Calculated properties

Zn4OS3 (P-43m), v(S)^0, S-rich chemical potentials; r2SCAN; energy of formation with atoms fixed at their unrelaxed positions: 4.19 eV; total magnetic moment change ΔM: 0.0 μ_B
AgPS3 (C2/m), v(Ag)^0, Ag-rich chemical potentials; r2SCAN; energy of formation with atoms fixed at their unrelaxed positions: 1.10 eV